DFT results

bare Cu(111), ordered monolayer of the phosphonic acid C6H7O3P (R-PO(OH)2 → RPO3* + H2, R = phenyl), 5.21 molecules per nm², 2 per cell
functional: BEEF-vdW on rev-vdW-DF2 geometries
remark: not checked against measurements; includes a rearrangement of the surface; without spin, though the layer may be magnetic
reaction energy per molecule relative to the uncoated surface and gas-phase molecules (negative = favorable): 0.55 eV